Simulation summary

monoclinic HfO2(001) after fluorination, with 7.6 F atoms/nm² in bridge sites, surface Hf atom (bonded to 4 O and 2 F, and to S of the adsorbate; 1.0 Å below the adsorbate-free surface's top heavy atom) beside intact adsorbed EtSH, areal coverage of 0.95 per square nanometer by HSE06 ΔSCF on r2SCAN+rVV10 geometries (remark: its lab check passed, but had no case like this; one of several forms of this termination; the surface is metastable, as it has a lower form; its calibration, in a metal, may not carry over; less sure for a transition metal in a compound) → BE(Hf 4f7/2) relative to E_vac of the surface prior to adsorption (single-line experimental calibration) 22.57 eV
GeSe2 (amorphous), reaction Ge-Se + H2O → Ge-OH + H-Se of one molecule with one Ge-Se bond, attack on Ge bonded to 4 Se, cleaving one typical 2.39 Å bond to Se that bridges 2 Ge at 78° by r2SCAN+rVV10 (remark: a learned potential made the glass) → zero-point contribution to the precursor-state energy (referenced to the gas-phase molecule and pristine glass) 0.04 eV, reaction-energy zero-point correction ΔZPE (free gas and pristine glass as reference) 0.00 eV